First-principles data

Zr3NbO (Pm-3m) | r²SCAN+rVV10 | modulus of elasticity in shear: 67 GPa | modulus of elasticity: 174 GPa
Ac4InTe3 (Cmmm), (201) surface | r2SCAN meta-GGA | electron work function: 2.95 eV
TiAl8Sc7F48(01-1) (R-3, No. 148) | r2SCAN meta-GGA | surface energy γ: 0.77 J m⁻²
BiMg2N (R-3m, No. 166) | r²SCAN+rVV10 | magnetic moment: 0.00 μB/atom
TbMg3 (Fm-3m) | r2SCAN meta-GGA | ρ_calc: 3.95 g cm⁻³ | energy above the convex hull of competing phases: -24 meV atom⁻¹ | N(EF): 0.45 per eV per atom
Bi2TeO6 (Cmce), Be on Bi's site | r²SCAN, against HSE06's band edges | EC − ED: 1.77 eV | acceptor energy level EA measured from the top of the valence band: 1.07 eV | min(ET − EV, EC − ET) for the deepest defect level: 1.07 eV
CoZnB4C16N16 (P-3m1, No. 164) | r²SCAN+rVV10 (remark: the magnetic order is undecided) | largest local moment: 2.62 Bohr magnetons | magnetic polarization J: 0.06 T | FM stabilisation energy against the most favourable competing order: 0.0 meV per magnetic atom
AlZr3C (Cmcm, No. 63) | r2SCAN meta-GGA | E_form: -0.68 eV atom⁻¹
Ni2GeSi (P21/m) | r2SCAN meta-GGA | transport spin polarization (negative if minority spins dominate): 0.00 % | minimum plasma energy ħω_p over all directions: 4.73 eV | maximum plasma frequency over all directions: 5.55 eV | resistivity × mean free path (ρλ): 13.0 10⁻¹⁶ Ω m² | minimum ρλ over the transport axes: 11.0 10⁻¹⁶ Ω m² | ρλ figure of merit along the least favorable axis: 16.3 10⁻¹⁶ Ω m²
Sr2Pb2GdCu3O8 (P4/mmm) | r2SCAN meta-GGA | cell volume per atom: 14.4 Å^3/atom
AgCu8(211) (I4/mmm, No. 139) | r2SCAN meta-GGA | electron work function: 4.48 eV
CaBi2 (C2/m) | r²SCAN+rVV10 | magnetic moment: 0.00 μB/atom
La2Ta2TeO24P4S (P1, No. 1) | HSEsol | calculated minimum direct band gap: 4.10 eV | calculated fundamental gap including spin–orbit effects: 4.07 eV | ρ_calc: 4.02 g cm⁻³ | energy above the convex hull of competing phases: 113 meV atom⁻¹
ZrSc4O (R-3m, No. 166) | r2SCAN meta-GGA | K0: 81 GPa
Pt5CoFe2(041) (Pbam, No. 55) | r2SCAN meta-GGA (remark: on (041), C nearest to Pt, O to Fe) | ΔE‡_diss from CO2(g) (r²SCAN): 0.107 eV
NbK2F6(01-11) (P-3m1, No. 164) | r²SCAN+rVV10 | electron affinity (semilocal DFT): 3.10 eV | semi-local DFT ionization potential (IP): 4.02 eV